With SevenNet-l3i5 (machine-learned potential), we obtain for Co2 Ni1 S2 Sn2 (space group C2/m) an enthalpy of formation of -0.4 eV/atom.
Calculations on the (100) surface of FePd2Ni4 (space group C2/m) (4.2 Å film) with PBEsol yield a net spin moment of 1.0 μ_B/atom.
Calculations on a (001) slab of rocksalt CdS (16.2 Å film) with PET-OMat-S (machine-learned potential) yield an E_surf of 0.3 J m⁻².
Calculations on the (0001) surface of Ru2Ir (space group P-3m1) (6.6 Å film) with PBEsol yield a mean density of states in a window of roughly ±0.2 eV centred on EF of 0.997 states/eV per atom.
Calculations on the (11-20) surface of Ge3C (space group P3m1) (5.4 Å film) with r2SCAN yield a work function φ of 5.0 eV.
Calculations on a neutral Ga-site vacancy (V_Ga) (site 8 of 8) in ordered GaSe0.5S0.5 (space group P3m1) (48-atom cell, from the pure elements) with PBE+D3(BJ) yield an E_form of 3.1 eV.
With PBEsol, we obtain for a (001) slab of Ba1 Hg1 Pb1 (space group C2/m) (18.3 Å film) an average distance from each atom to its closest neighbor of 3.170 Å, a film thickness t from the outermost nuclear positions of 15.78 Å and a smallest interatomic separation of 2.928 Å.
With PBE, we obtain for the neutral Ge self-interstitial (Ge_i) in Ge2 Pb1 Si1 (space group R3m) (28-atom cell) a displacement d_max of the most displaced host atom of 2.615 Å.
With LDA, we obtain for a (100) slab of Co1 Ge1 Pd1 (space group P4/nmm) (8.9 Å film) (remark: doubtful: it includes the strain energy of another functional's geometry) an E_surf of 2.0 J m⁻².
Calculations on Sc2AlN3 (space group C2/c) with PET-OMat-S (machine-learned potential) yield a B0 of 208 GPa.
With PBE, we obtain for a neutral Re-site vacancy (V_Re) in Al1 Re2 (space group I4/mmm) (27-atom cell, Al-rich) (remark: doubtful: it includes the strain energy of another functional's geometry) an E_form of 2.5 eV.
Calculations on a (100) slab of O2 Zr1 (space group P42/nmc) (10.7 Å film) with PBEsol yield an EA of 2.3 eV. Experimentally, O2 Zr1 (phase not stated) has an electron affinity of 2.5 eV.